Simulation summary

Cs2YbCl4 (I4/mmm)
functional: r²SCAN
density: 3.85 g/cm³
energy above competing phases: -2 meV/atom
cohesive energy: 3.70 eV/atom

InTe2O5F (C2221)
functional: r²SCAN
density: 5.86 g/cm³
energy above competing phases: -1 meV/atom
cohesive energy: 3.94 eV/atom

SrGa2S4 (Cccm)
functional: r2SCAN+rVV10
density: 3.61 g/cm³
energy above competing phases: 14 meV/atom
cohesive energy: 4.27 eV/atom

RbHg2TiF6 (P312)
functional: r2SCAN+U
density: 5.56 g/cm³
states at Fermi level: 0.05 per eV per atom